BaBi2MgO6 (R3, rhombohedral) by a calculation of effective masses (r2SCAN on HSE06's structure, without spin-orbit coupling) -> smallest principal effective mass of holes 2.90 mₑ, maximum eigenvalue of the hole effective-mass tensor 5.58 mₑ, energy separation to the next band at the valence band maximum 0.81 eV, smallest r²SCAN direct gap between the first and second conduction bands near the band edge 3.35 eV, minimum splitting between the top two valence bands near the VBM 0.55 eV
Li3AuSe2 (Ibam, orthorhombic) by a calculation of effective masses (r2SCAN on HSE06's structure, without spin-orbit coupling) -> smallest principal effective mass of holes 0.63 mₑ, maximum eigenvalue of the hole effective-mass tensor 0.92 mₑ, energy separation to the next band at the valence band maximum 0.31 eV, minimum energy separation to the next conduction band for states near the CBM 0.38 eV, minimum splitting between the top two valence bands near the VBM 0.25 eV
HfSiTe4 (Cmc21, orthorhombic) by a calculation of effective masses (r2SCAN on HSE06+D3's structure, without spin-orbit coupling) -> smallest principal effective mass of holes 0.43 mₑ, maximum eigenvalue of the hole effective-mass tensor 0.98 mₑ, energy separation to the next band at the valence band maximum 0.33 eV, minimum energy separation to the next conduction band for states near the CBM 0.00 eV, minimum splitting between the top two valence bands near the VBM 0.22 eV
Li2Mg4O5 (P-3m1, trigonal) by a calculation of effective masses (r2SCAN on HSE06's structure, without spin-orbit coupling) -> smallest principal effective mass of holes 2.67 mₑ, maximum eigenvalue of the hole effective-mass tensor 4.05 mₑ, energy separation to the next band at the valence band maximum 0.00 eV, minimum energy separation to the next conduction band for states near the CBM 1.15 eV, minimum splitting between the top two valence bands near the VBM 0.00 eV